| formula | space group | case | functional | lowest optical phonon at the zone centre (negative if imaginary) [cm⁻¹] |
|---|---|---|---|---|
| TaWS4 | - | ultrathin sheet | optB88-vdW | 115.2 |
| SrPbRu2O6 | I-42m, no. 121 | - | MACE-MPA-0 (machine-learned potential) | -86.46 |
| K2TaSbO6 | P4/mmm, no. 123 | - | MACE-MPA-0 (machine-learned potential) | 53.53 |
| CuIn4 | Ccce | - | PBE | 32.35 |
| indium sulfide | R-3m, no. 166 | -0.75% biaxial strain in the (0001) plane | LDA | -78.71 |
| chalcopyrite cadmium tin arsenide | - | - | PBEsol | 38.94 |
| Bi5Sb3 | R3m, no. 160 | - | r2SCAN+rVV10 | 30.52 |
| SnMoS2Se2 | P-6m2 | +1% biaxial strain in the (0001) plane | LDA | 34.00 |
| Cu3Sn | P63/mmc, no. 194 | - | PBEsol | 85.04 |
| ordered KCl0.6Br0.4 | R-3m, no. 166 | - | PET-OMAD-S (machine-learned potential) | 37.59 |
| Al2InN3 | Immm, no. 71 | on the lattice of Sc2InN3 | PBE | -289.1 |
| In3P2As | P3m1, no. 156 | - | GFN1-xTB (tight binding) | 29.40 |